Computed values

Q: What does DFT-r2SCAN give for CdBaOPo in P6_3mc?
A: The unit-cell edge length a is 4.506 Å, the unit cell dimension c is 13.50 Å, the ρ_calc is 6.641 g/cm^3, the mean NN distance is 2.453 Å, the shortest Ba–neighbor distance in the first coordination shell is 2.657 Å and the longest Ba–X distance (X = first-shell neighbor) is 2.657 Å.

Task: estimate the DFT-PBEsol result for AlIn2PAs2 in P3m1 (remark: without LO-TO splitting).
Answer: highest phonon wavenumber at q = 0 (without LO–TO splitting) 356 cm-1

Q: What does TASK give for NaLiAgSb in F-43m?
A: The effective mass of electrons is 0.11 mₑ.

Q: What does SevenNet-0 (machine-learned potential) give for YBaNO in P4/mmm (remark: without LO-TO splitting)?
A: The highest phonon wavenumber at q = 0 (without LO–TO splitting) is 347 cm-1.

Q: What does DFT (LDA) give for Zr4BN3 in Pm-3m?
A: The lowest zone-centre optic mode frequency (negative when imaginary) is 210.2 cm-1.

Task: estimate the DFT-r2SCAN result for SnGeSi in P3m1 ((0001)-plane biaxial strain: +1%).
Answer: lowest zone-centre optic mode frequency (negative when imaginary) 48.23 cm-1

Task: estimate the PBEsol+DMFT result for D022 VAl3 in I4/mmm.
Answer: largest screened d-shell local moment in the paramagnetic phase 0.176 μ_B, largest instantaneous d-electron local moment 1.846 μ_B and quasiparticle mass renormalization 1.264

Q: What does DFT-PBEsol give for Hg4ZnS2Se3 in Imm2 (remark: without LO-TO splitting)?
A: The highest phonon wavenumber at q = 0 (without LO–TO splitting) is 294 cm-1.

Q: What does MACE-MPA-0 (machine-learned potential) give for Cu2PtMg3 in P4/mmm (remark: doubtful: the cell is unstable against strain in DFT)?
A: The arithmetic mean of the Voigt and Reuss shear moduli is 28.27 GPa, the E_Hill is 75.63 GPa, the elastic modulus C11 is 87.91 GPa, the elastic modulus C12 is 72.42 GPa, the elastic modulus C13 is 71.87 GPa and the elastic modulus C33 is 91.85 GPa.

Task: estimate the SevenNet-0 (machine-learned potential) result for Y2La3Ag in P4/mmm.
Answer: lowest zone-centre optic mode frequency (negative when imaginary) 21.81 cm-1

Q: What does B1WC give for TlKO2 in P6_3/mmc (constrained to the KInO2 lattice)?
A: The calculated minimum direct band gap is 2.408 eV.

Q: What does DFT-r2SCAN give for Ca3Sc2Os in P4/mmm?
A: The V/N is 28.6 A^3/atom.

Task: estimate the BLYP result for Li2MgZnAs2 in P-4m2.
Answer: bulk modulus 50 GPa

Task: estimate the DFT-r2SCAN result for Al6TeO12 in R-3.
Answer: V/N 9.1 A^3/atom

Q: What does LAK give for SnSrSe2 in Cm?
A: The hole conductivity effective mass (directional harmonic mean) is 0.217 mₑ.

Q: What does PET-OMAD-S+D3(BJ) (machine-learned potential) give for InGaAl2N4 in R-3m (-2% uniaxial strain along [0001])?
A: The V/N is 9.3 A^3/atom.